Computed values

With r2SCAN+rVV10 with HSE06 band edges, we obtain for CdTe(110) [F-43m] with a NbAs(101) [I4₁md] overlayer (remark: this method failed a lab check: a barrier's change between two metals on one substrate) an electron barrier of -0.128 eV and a hole barrier of 1.42 eV.
With r2SCAN+rVV10, we obtain for Cmcm Nb2B3(010) on R-3m Bi2Te3(0001) a shortest distance across of 2.78 Å and an interface dipole of -0.230 eV.